DFT results

* sinoite (Si2N2O), N–B defect pair (N_{O}–B_{Si}), charge +1, spin 1/2, about C1 symmetry, nucleus: N with 1 N at 1.53 Å and 1 Si at 1.75 Å, part of the defect and with the most spin: r²SCAN on HSE06 geometries ¹⁴N quadrupole coupling constant e²qQ/h -6.25 MHz, Voronoi atomic spin population ρ 0.834 electrons
* β-Si3N4 (P63/m, hexagonal), Ir replacing Si (Ir_{Si}), charge 0, spin 1/2, about Cs symmetry, nucleus: N with 3 Si at 1.72 Å, 4.41 Å from the atom with the most spin: r²SCAN on HSE06 geometries ¹⁴N quadrupole coupling constant e²qQ/h -2.15 MHz, Voronoi atomic spin population ρ 0.017 electrons
* wurtzite AlN (P63mc, hexagonal), vacancy–Hf defect pair (V_{N}–Hf_{Al}), charge 0, spin 1, about Cs symmetry, nucleus: N with 4 Al at 1.90 to 1.93 Å and 1 Hf at 2.90 Å, 2.9 Å from the atom with the most spin: r²SCAN on HSE06 geometries ¹⁴N quadrupole coupling constant e²qQ/h 0.61 MHz, Voronoi atomic spin population ρ 0.063 electrons
* MgO (Fm-3m), N on O's site next to Na on Mg's site, charge +3, spin 1/2, about C1 symmetry, nucleus: N with 2 O at 1.36 to 1.37 Å, 3 Mg at 1.96 to 2.35 Å and 1 Na at 2.31 Å, part of the defect and with the most spin: r²SCAN on HSE06 geometries ¹⁴N quadrupole coupling constant e²qQ/h 5.18 MHz, Voronoi atomic spin population ρ 0.528 electrons
* hexagonal BN, vacancy–Si defect pair (V_{B}–Si_{B}), at the measured lattice, charge -1, spin 1/2, about C1 symmetry, nucleus: N with 2 B at 1.39 Å, 2.61 Å from the atom with the most spin: r²SCAN on HSE06 geometries ¹⁴N quadrupole coupling constant e²qQ/h 0.98 MHz, Voronoi atomic spin population ρ 0.282 electrons